{"compound": "BiInS₃", "space_group": "Pnma", "system": "self-trapped hole polaron", "method": "r2SCAN+rVV10", "trapping energy E_trap [eV]": 0.04, "height of the level above the top of the valence band [eV]": 0.47, "distortion energy E_dist [eV]": 0.43, "hopping activation energy E_a [eV]": 0.04}
{"compound": "InAlSb2", "space_group": "R3m", "system": "Al on In's site, in the growth that favours it most", "method": "r2SCAN+rVV10 with HSE06 band edges", "ΔH_f (E_F = E_VBM + E_g/2) [eV]": -0.04}
{"compound": "Fe₃Al₂Si₃", "space_group": "P-1", "system": "(10-1)-oriented surface, terminated by FeAl over Si", "method": "DFT (r2SCAN)", "out-of-plane displacement of outer aluminum atoms (positive away from the slab centre) [Å]": 0.01, "out-of-plane displacement of outer iron atoms (positive away from the slab centre) [Å]": -0.29}
{"compound": "C₄H₈Li₂O₈", "space_group": "P-1", "system": "(012)-oriented surface, terminated by CHO₂ over LiC₂H₃O, from the bulk band edges", "method": "hybrid DFT (HSE06)", "VBM depth below vacuum [eV]": 8.10}
{"compound": "MgSiO₃ (magnesium metasilicate)", "space_group": "Pbca", "system": "F atom occupying an O lattice site (F_O), site 8c at 0.19 0.57 0.98, in the growth that favours it most", "method": "r2SCAN with HSE06 band edges", "defect formation energy of the +1 charge state for E_F at the valence band edge [eV]": -2.85, "defect formation energy of the 0 charge state for E_F at the valence band edge [eV]": 2.92, "defect formation energy of the -1 charge state for E_F at the valence band edge [eV]": 8.39}
{"compound": "half-Heusler titanium cobalt antimonide", "system": "(100)-oriented surface, terminated by a half layer of Co over TiSb", "method": "DFT (r2SCAN)", "surface energy σ [J/m²]": 2.14}
{"compound": "Ag2TeO4", "space_group": "C2/c", "system": "(001) surface, ending in half a plane of Ag over O", "method": "DFT (r2SCAN)", "surface energy σ [J/m²]": 0.60}
{"compound": "AgZn₂GaSe₄", "space_group": "I-42m", "system": "Al atom occupying a Zn lattice site (Al_Zn)", "method": "DD-RSH-CAM", "trap level E_t − E_v (+/0) [eV]": 2.36, "trap depth E_c − E_t (+/0) [eV]": 0.02}
{"compound": "Ga₂SbP", "space_group": "I-42d", "system": "self-trapped hole polaron", "method": "DFT (r2SCAN)", "remark": "no self-trapped carrier was found", "trapping energy E_trap [eV]": 0.00}
{"compound": "Tm₄O₄(BO₃)Cl", "space_group": "P2₁/c", "system": "Mg atom occupying a Tm lattice site (Mg_Tm), site 4e at 0.32 0.61 0.78", "method": "r2SCAN with HSE06 band edges", "remark": "further charges may be stable", "number of unpaired spins in the +2 charge state (4f electrons not counted)": 1, "number of unpaired spins in the 0 charge state (4f electrons not counted)": 1, "number of unpaired spins in the -1 charge state (4f electrons not counted)": 0.00}
{"compound": "Ti₂Ni₂AlBi", "space_group": "I-42d", "system": "N atom occupying a Bi lattice site (N_Bi), in the growth that favours it most", "method": "r2SCAN with HSE06 band edges", "ΔH_f (E_F = E_VBM + E_g/2) [eV]": 6.38}
{"compound": "As₂SeS₂", "space_group": "P2₁/c", "system": "H interstitial (Hᵢ)", "method": "DD-RSH-CAM", "trap level E_t − E_v (+/−) [eV]": 1.50, "trap depth E_c − E_t (+/−) [eV]": 0.45}
{"compound": "NaMn(CN)₃", "space_group": "R-3", "system": "(01-12)-oriented surface, terminated by N over NaC, from the bulk band edges", "method": "hybrid DFT (HSE06)", "VBM depth below vacuum [eV]": 6.57}
{"compound": "corundum (aluminium oxide)", "system": "Zn–Cu defect pair (Zn_Al–Cuᵢ)", "method": "PBE0", "remark": "the host may rearrange around Zn_Al–Cu_i(-2); Zn_Al–Cu_i can rearrange into a lower defect", "trap level E_t − E_v (0/2−) [eV]": 7.92}
{"compound": "CaZnOS", "space_group": "P63mc", "system": "N on S's site", "method": "hybrid DFT (HSE06)", "trap level E_t − E_v (0/−) [eV]": 1.15, "trap depth E_c − E_t (0/−) [eV]": 2.89}
{"compound": "CdBe2Se3", "space_group": "Fdd2", "system": "Br on Se's site, site 16b at 0.03 0.42 0.62", "method": "r2SCAN with HSE06 band edges", "no. of unpaired e⁻ (charge +1)": 0.00, "no. of unpaired e⁻ (charge 0)": 1, "no. of unpaired e⁻ (charge -1)": 0.00}
{"compound": "Rb₄CuSi₂O₇", "space_group": "P-1", "system": "(10-1)-oriented surface, terminated by Rb over Rb and 2 O, from the bulk band edges", "method": "DFT (r2SCAN)", "VBM depth below vacuum [eV]": 3.14}
{"compound": "4H-SiC", "space_group": "P63mc", "system": "Be on Si's site next to Cl on C's site", "method": "hybrid DFT (HSE06)", "pairing energy (Fermi level at the valence band maximum, positive means attraction) [eV]": 3.03, "pairing energy (Fermi level in the middle of the gap, positive means attraction) [eV]": 4.51, "pairing energy (Fermi level at the conduction band minimum, positive means attraction) [eV]": 2.11, "pairing energy (neutral defects, positive means attraction) [eV]": 6.95}
{"compound": "2H-WS2", "space_group": "P63/mmc", "system": "interstitial Co", "method": "hybrid DFT (HSE06)", "remark": "further charges may be stable", "trap level E_t − E_v (+/0) [eV]": 1.22, "trap depth E_c − E_t (+/0) [eV]": 0.37, "trap level E_t − E_v (0/−) [eV]": 1.39, "trap depth E_c − E_t (0/−) [eV]": 0.20}
{"compound": "Ge₂P₂S₆", "space_group": "Pc", "method": "r2SCAN+rVV10", "exfoliation energy (E_exf) [meV Å⁻²]": 20.3, "per-atom exfoliation energy [meV atom⁻¹]": 62, "monolayer ionization energy [eV]": 6.25, "single-layer electron affinity [eV]": 3.45}
{"compound": "LiNbCl₆ (lithium hexachloroniobate)", "space_group": "R-3", "system": "H interstitial (Hᵢ)", "method": "hybrid DFT (HSE06)", "remark": "further charges may be stable; The perfect crystal gains by a distortion that a defect or a carrier set off in another calculation, so it is probably unstable at 0 K, and these numbers are for the undistorted form", "trap level E_t − E_v (+/0) [eV]": 2.60, "trap depth E_c − E_t (+/0) [eV]": 0.53}
{"compound": "SrHgSn", "space_group": "P63mc", "system": "(10-12) surface, ending in half a plane of Hg over Sn", "method": "DFT (r2SCAN)", "vacuum work function [eV]": 3.84}
{"compound": "SrPdIn", "space_group": "Pnma", "system": "neutral Pd monovacancy (V_Pd), Pd-rich", "method": "DFT (r2SCAN)", "ΔE_f without atomic relaxation [eV]": 1.55, "Δμ_tot [Bohr magnetons]": 0.0}
{"compound": "Ba₂Sn", "space_group": "Pnma", "system": "Cr atom occupying a Ba lattice site (Cr_Ba), site 4c at 0.15 0.25 0.58, in the growth that favours it most", "method": "r2SCAN with HSE06 band edges", "remark": "further charges may be stable", "defect formation energy of the +2 charge state for E_F at the valence band edge [eV]": 2.15, "defect formation energy of the 0 charge state for E_F at the valence band edge [eV]": 1.84, "defect formation energy of the -1 charge state for E_F at the valence band edge [eV]": 1.93, "defect formation energy of the -2 charge state for E_F at the valence band edge [eV]": 2.77}
{"compound": "HgZn₃Te₄", "space_group": "Pmn2₁", "system": "Te on the Zn site (Te_Zn), site 2a at 0 0.83 0.5", "method": "r2SCAN+rVV10 with HSE06 band edges", "no. of unpaired e⁻ (charge +2)": 0.00, "no. of unpaired e⁻ (charge +1)": 1, "no. of unpaired e⁻ (charge 0)": 0.00, "no. of unpaired e⁻ (charge -2)": 0.00}
{"compound": "ZnAu2F8", "space_group": "P21/c", "system": "Zn vacancy, in the growth that favours it most", "method": "r2SCAN with HSE06 band edges", "remark": "further charges may be stable", "ΔH_f (E_F = E_VBM + E_g/2) [eV]": 1.74}
{"compound": "K₂CdCr₂O₈·2H₂O", "space_group": "P-1", "system": "(110)-oriented surface, terminated by O over O and H, from the bulk band edges", "method": "hybrid DFT (HSE06)", "VBM depth below vacuum [eV]": 8.08}
{"compound": "Zn₃GaAlSe₆", "space_group": "R3", "system": "Dy atom occupying a Zn lattice site (Dy_Zn), in the growth that favours it most", "method": "r2SCAN with HSE06 band edges", "defect formation energy of the +1 charge state for E_F at the valence band edge [eV]": 0.24, "defect formation energy of the -1 charge state for E_F at the valence band edge [eV]": 4.70, "defect formation energy of the -2 charge state for E_F at the valence band edge [eV]": 7.44, "defect formation energy of the -3 charge state for E_F at the valence band edge [eV]": 9.80}
{"compound": "W₂MoSe₆", "space_group": "P-6m2", "system": "Se on the W site (Se_W), in the growth that favours it most", "method": "r2SCAN+rVV10 with HSE06 band edges", "ΔH_f (E_F = E_VBM + E_g/2) [eV]": 3.06}
{"compound": "wurtzite indium(III) arsenide", "space_group": "P6₃mc", "system": "neutral In monovacancy (V_In), In-rich", "method": "r2SCAN+rVV10", "remark": "ends as As on In's site beside a vacancy of As", "ΔE_f without atomic relaxation [eV]": 4.16}
{"compound": "CaZrV2O8", "space_group": "I-4m2", "system": "La on Ca's site", "method": "r2SCAN with HSE06 band edges", "remark": "further charges may be stable", "emission FWHM at 300 K for hole capture in charge state 0 [eV]": 0.72}
{"compound": "β-silicon nitride", "system": "Br atom occupying a N lattice site (Br_N), site 2c at 1/3 2/3 0.25", "method": "hybrid DFT (HSE06)", "remark": "further charges may be stable", "trap level E_t − E_v (2+/+) [eV]": 2.44, "trap depth E_c − E_t (2+/+) [eV]": 3.33, "trap depth E_c − E_t (+/0) [eV]": 2.71}